DFT results

ωB97X-D3(BJ) predicts that the product complex of the gas-phase abstraction Sc(N(CH3)2)3 + NH2 → Sc(CH3NCH2)(N(CH3)2)2 + NH3 (spin-1/2 state) has a distance between the C and H atoms whose bond is broken in the reaction of 4.22 Å, a bond order (Mayer) of the C–H bond broken on going from reactants to products of 0.00, a nitrogen–hydrogen distance for the bond that the reaction forms of 1.02 Å and a N-H MBO (bond formed on reaction) of 0.96.
ωB97X-D3(BJ) gives the product complex of the gas-phase abstraction Co(tmeda)Cl2 + OH → Co(CH3N(CH3)CH2CHN(CH3)CH3)Cl2 + H2O (triplet; tmeda: tetramethylethylenediamine) (remark: spin-contaminated) a distance between the C and H atoms whose bond is broken in the reaction of 4.71 Å, a bond order (Mayer) of the C–H bond broken on going from reactants to products of 0.00, an oxygen–hydrogen distance for the bond that the reaction forms of 0.97 Å and an O-H MBO (bond formed on reaction) of 0.95.
ωB97X-D3(BJ) gives the complex of Sn(N(CH3)2)4 with CH3 formed ahead of the gas-phase abstraction Sn(N(CH3)2)4 + CH3 → Sn(CH3NCH2)(N(CH3)2)3 + CH4 (spin-1/2 state) a distance between the C and H atoms whose bond is broken in the reaction of 1.10 Å, a bond order (Mayer) of the C–H bond broken on going from reactants to products of 0.95, a carbon–hydrogen distance for the bond that the reaction forms of 3.02 Å and a C-H MBO (bond formed on reaction) of 0.00.